## N_O in amorphous In-Ga-Zn-O (In:Ga:Zn = 2:1:2), at an O site originally bonded to Ga at 1.82 Å, In at 2.17 Å, In at 2.27 Å, In at 2.31 Å, Fermi level at the conduction band minimum, against ½N2 and ½O2
DD-PBE0 results
remark: a learned potential made the glass; not checked against measurements, and a related check on crystals missed; one site in one model
formation energy in charge state +1: 6.10 eV
formation energy in charge state -1: 3.12 eV

## the aqueous cleavage of the Si-Si bond of SiH2(OH)-SiH2OH (a cluster model of silicon) by water, 3 further explicit waters, in pure water, associative path
LC-ωPBE-D3(BJ)/SMD//B3LYP-D4 results
remark: this method missed its lab check; the change with temperature is unreliable
log10 of the per-bond transition state theory rate in s⁻¹ at 80 °C in pure H2O: -6.6
log10 of the per-bond transition state theory rate in s⁻¹ at 160 °C in pure H2O: -4.6

## an adlayer of CH3O on Co/Si-terminated CoSi(100), 1.17 nm² cell
r²SCAN+rVV10//rev-vdW-DF2 results
remark: not checked against measurements; the surface itself rearranges; the energy of spin polarization is rev-vdW-DF2's; the slab's lower magnetic state isn't used
adlayer energy of formation normalized per adsorbate, 6.8 adsorbates per nm², reference gases CH$_4$, H$_2$O and H$_2$: 0.35 eV

## near-interface Cu_Ga plus H in an a-Al$_2$O$_3$/a-InGaZnO$_4$ stack, 1.9 Å into the amorphous InGaZnO4 from interface 1
HSE06 results
remark: one site in one model
integrated spin density in charge state +1: 0.00 Bohr magnetons

## a Si dangling bond (backed by three O) near the interface of SiO2 on Si(001) (model 2), 2.6 Å into the amorphous SiO2 from interface 1, total charge 0, reaction: Si• + NH3 → Si-NH2 + H
LC-ωPBE results
remark: one path at one site in one model; the released atom ends up bonded, not free; an end point may not be fully relaxed; a higher saddle may be missing; more than one step, with one saddle converged; not checked against measurements
TS energy referenced to the separated reactants, neutral dangling bond and gas-phase NH$_3$: 0.98 eV

## zirconium-doped wurtzite GaN (12.5% of the cation sites) with 4.17% compensating cation vacancies, stress-free, one quasi-random Ga40Zr6N48 cell, uniform polarization reversal through the layered hexagonal structure
r²SCAN+rVV10 results
remark: not checked against measurements
polarization switching barrier: 313.3 meV per formula unit
ΔE between final and initial polarization states, E$_{final}$ − E$_{initial}$, with dopants kept on their original sites: 2.9 meV per formula unit
P$_s$ along c (ΔP/2): 120.5 μC/cm2

## Si(110), with one H on each top Si atom, etch step Cl2(g) → Cl (on a further H) + Cl (on the site's own Si and its neighbour Si), with the surface's Si-Si (the named bond) and Si-H parted, which frees HCl (the first reaction of Cl2 near the Si-Si chain bond of (*Si)(*SiH)SiCl2; once the site has reacted with 1 HCl), 1.25 nm² cell
r²SCAN+rVV10 results
remark: this method missed its lab check on barriers; another bond may react more easily
activation barrier relative to the adsorbed reactants: 0.42 eV
TS energy relative to isolated reactants: 0.16 eV
reverse activation energy: 0.90 eV
E$_a$,overall (largest value of later-state energy minus earlier-state energy): 0.42 eV

## breaking of the Si-N bond by OH⁻(aq) in SiN_x modeled as the cluster Si(OH)₃-NHSi(OH)₃, 3 additional explicit H₂O, etchant at 1 mol L⁻¹, associative reaction path
LC-ωPBE-D3(BJ)/SMD//B3LYP-D4 results
remark: this method missed its lab check
complexation free energy at 25 °C (reactant complex minus separated reactants): -9.5 kJ mol⁻¹
free energy of TS1 (Si–O formation with H transfer) relative to the isolated reactants at 25 °C: 36.7 kJ mol⁻¹
Gibbs energy change from the separated reactants to the first intermediate (adduct) at 25 °C: 9.6 kJ mol⁻¹
relative Gibbs energy of TS2 (hydrogen transfer, 25 °C, separated reactants as zero): 34.3 kJ mol⁻¹
free energy of intermediate 2 (an adduct) with respect to the isolated reactants at 25 °C: -7.6 kJ mol⁻¹
relative Gibbs energy of TS3 (Si-N scission, 25 °C, separated reactants = 0): -3.5 kJ mol⁻¹

## bond scission of adsorbed CH$_3$CH$_2$I that gives CH$_2$CH$_2$I* and H* on iridium (111)
rev-vdW-DF2 results
remark: further bonds break past the saddle
length of the breaking C-H bond in the transition state: 1.19 Å
abs(ν$_{imag}$) at the TS, rigid slab: 78 cm-1
q$_{Bader}$(ads) at the TS: 0.25 e
zero-point vibrational energy correction to the forward reaction barrier: -0.10 eV

## low-density non-crystalline InGaZnO$_4$ (mass density 5.24 g/cm³), O atom (bonded to 1 In and 2 Zn; 2.64 Å from the defect) at an O vacancy holding two H (charge +2; as one H on metal and a hydroxyl; the missing O was bonded to 2 Ga and 1 Zn; nearest metals Ga at 1.8 Å, Zn at 2.0 Å, Ga at 2.7 Å, Zn at 3.1 Å and Zn at 3.6 Å)
LAK on r²SCAN geometries results
remark: such values missed their lab check; a learned potential made the glass
¹⁷O NMR quadrupolar coupling parameter C_Q: 3.59 MHz

## α-cristobalite SiO$_2$(101) slab with a surface concentration of 4.9 F atoms per nm², etch step (*O)3SiF + CF3(g) → (*O)2SiF• + *OCF3 (CF3• breaking the Si-O back bond, from the O side), 1.63 nm² cell
RPBE//r²SCAN+rVV10 results
remark: r2SCAN+rVV10 missed its lab check on barriers; semilocal DFT tends to lower or remove radicals' barriers
activation barrier relative to the adsorbed state: 3.46 eV
transition state energy with respect to the separated reactants: 3.63 eV
overall barrier height, max(E$_j$ − E$_i$) for state j after state i: 3.63 eV

## gas-phase abstraction Sc(MeCp)3 + H → Sc(cyclo[C(CH2)CHCHCHCH])(MeCp)2 + H2
ωB97M-V//ωB97X-D3(BJ) results
remark: this method missed its lab check on transition metals' reaction enthalpies
enthalpy of reaction at 298 K: -81.5 kJ mol⁻¹
ΔG$_{rxn}$ (100 °C, 1 bar): -88.2 kJ mol⁻¹
ΔG$_{rxn}$ (200 °C, 1 bar): -90.4 kJ mol⁻¹
ΔG$_{rxn}$ (300 °C, 1 bar): -92.8 kJ mol⁻¹
ΔG$_{rxn}$ (400 °C, 1 bar): -95.3 kJ mol⁻¹